Calculated properties

Task: estimate the DFT (r2SCAN) result for Mn5Ge2 (Ibam, no. 72).
Answer: volume 14.6 Å3/atom

Q: What does DFT (r2SCAN) give for ZnGaAl2 (P4/mmm)?
A: The mean atoms-in-molecules (AIM) basin volume for Zn is 17.1 Å3, the mean atoms-in-molecules (AIM) basin volume for Ga is 18.8 Å3 and the mean atoms-in-molecules (AIM) basin volume for Al is 13.8 Å3.

Task: estimate the DFT (r2SCAN) result for RuPrSi2 (P21/m, no. 11).
Answer: unscreened Drude plasma energy 3.65 eV, unscreened plasma energy (minimum over polarisation directions) 2.93 eV, lowest volume plasmon energy Ep 16.55 eV, solar absorptance of an opaque sample 52 %, VLT (10 nm film) 29 % and spectral extent of optical hyperbolicity 0.00 eV

Q: What does DFT (r2SCAN) give for SnGa8In6 (R-3, no. 148)?
A: The electron occupation of the 5s subshell per indium atom is 1.1, the barycentre of the filled part of the In 5s band referenced to the Fermi energy is -5.09 eV, the electron occupation of the 5p subshell per indium atom is 1.7, the barycentre of the filled part of the In 5p band referenced to the Fermi energy is -3.72 eV, the electron occupation of the 4s subshell per gallium atom is 1.2 and the barycentre of the filled part of the Ga 4s band referenced to the Fermi energy is -5.89 eV.

Task: estimate the r²SCAN+U result for potassium manganate(VI) (K2MnO4) (Pnma, no. 62).
Answer: rate of change of the band gap with pressure -22.9 meV/GPa, calculated band-gap deformation potential dE_g/d ln V 0.70 eV, calculated volume deformation potential of the minimum direct band gap 0.70 eV, d ln M/d ln V 0.11 and bulk modulus under hydrostatic loading 30.5 GPa

Q: What does DFT (r2SCAN) give for CaYPd5P2 (P4/mmm)?
A: The spectral extent of optical hyperbolicity is 0.03 eV and the mean interband ε″ (800–2500 nm) is 37.

Q: What does DFT (r2SCAN) give for Fe3UB2 (P6/mmm, no. 191)?
A: The electron occupation of the 2p subshell per boron atom is 2.5 and the barycentre of the filled part of the B 2p band referenced to the Fermi energy is -3.89 eV.

Task: estimate the DFT (r2SCAN) result for RhCaBN (P4/nmm, no. 129).
Answer: 450 nm reflectance 50 %, 550 nm reflectance 49 %, 633 nm reflectance 56 % and 650 nm reflectance 58 %

Task: estimate the r²SCAN+U result for Mn2TbO5 (Pbam, no. 55).
Answer: elastic modulus c11 211 GPa, elastic modulus c12 112 GPa, elastic modulus c13 123 GPa, elastic modulus c22 373 GPa, elastic modulus c23 122 GPa and elastic modulus c33 366 GPa

Q: What does r²SCAN+rVV10 give for Ba8As5At (I-4, no. 82)?
A: The NN Ba–As separation is 3.23 Å and the NN Ba–At separation is 3.57 Å.

Q: What does r²SCAN+rVV10 give for RbP2Po (P21/m, no. 11)?
A: The mean atoms-in-molecules (AIM) basin volume for Rb is 28.2 Å3, the mean atoms-in-molecules (AIM) basin volume for P is 23.0 Å3 and the mean atoms-in-molecules (AIM) basin volume for Po is 50.1 Å3.

Q: What does DFT (r2SCAN) give for the 119Sn Mössbauer resonance in Sn3Mg6La2 (P-62m, no. 189)?
A: The Sn Mössbauer isomer shift with respect to CaSnO3 or SnO2 is 1.81 mm/s, the electric quadrupole splitting at the tin nucleus is -0.31 mm/s, the Vzz at the Sn nucleus is 3.39 ×10²¹ V/m² and the asymmetry parameter η of the Sn EFG tensor is 0.83.

Task: estimate the r²SCAN with spin–orbit coupling result for P2TeS8 (C2/m, no. 12).
Answer: r2SCAN-calculated gap including spin-orbit effects 1.00 eV

Q: What does r²SCAN shifted to the HSE06 gap give for palmierite-type barium orthovanadate?
A: The zero-frequency electronic refractive index is 1.96, the optical permittivity ε_opt is 3.83, the RI at 589 nm is 2.00, the static electronic birefringence is 0.023, the double refraction for 589 nm light is 0.024 and the Abbe's number is 34.

Task: estimate the r²SCAN+rVV10 result for K2PdAt4 (P4/mmm).
Answer: NN Pd–At separation 2.73 Å and NN K–At separation 3.69 Å

Q: What does DFT (r2SCAN) give for InAgBa2O4 (P4/mmm, no. 123)?
A: The r2SCAN-calculated gap in the absence of spin-orbit effects is 1.69 eV.